{"compound": "rearranged form of bare C54-TiSi2(001), after adsorbing 23.0 H per nm²", "system": "1.57 nm² cell", "method": "r2SCAN+rVV10", "remark": "a rebuilt layer, which a real surface needn't reach; from a provisional projection", "average ICOHP of the intact Si–Ti back bonds before surface modification (lifted surface Si bonded to 3 added H) [eV]": -1.87, "mean ICOHP of unbroken Si–Ti backbonds after surface modification (lifted surface Si bound to 3 added H) [eV]": -1.19}
{"compound": "TiN (100) surface, bare before adsorption, with 11.2 × 10¹⁴ H atoms/cm² adsorbed", "system": "0.71 nm² cell", "method": "r2SCAN+rVV10", "remark": "a rebuilt layer, which a real surface needn't reach; from a provisional projection", "initial-state average ICOHP of the back bonds to Ti left unbroken, for surface N that gains 2 added H neighbors [eV]": -3.39, "bond-averaged ICOHP for intact back bonds from surface N with 2 added H to neighboring Ti, after modification [eV]": -3.21}
{"compound": "anatase TiO2(101) with 2.6 HCl per nm² adsorbed on the clean surface", "system": "1.16 nm² cell", "method": "r2SCAN+rVV10", "remark": "from a provisional projection", "initial-state average ICOHP of the back bonds to Ti left unbroken, for surface O that gains 1 added H neighbors [eV]": -5.92, "bond-averaged ICOHP for intact back bonds from surface O with 1 added H to neighboring Ti, after modification [eV]": -3.78}